With DFT (r2SCAN), we obtain for the recoil ejection of Cl from the surface of initially clean Cu(100) with 3.9 Cl atoms added per nm² (kick along the outward normal to the Cl atom, which has 4 Cl-Cu bonds to the surface and is outermost, 1.01 nm² cell at 0 K) a mean length of its Cl-Cu bonds to the surface (before the kick) of 2.46 Å, a Bader charge of the kicked Cl (before the kick) of -0.56 e and a mean Bader charge of the Cu bonded to it (before the kick) of 0.12 e.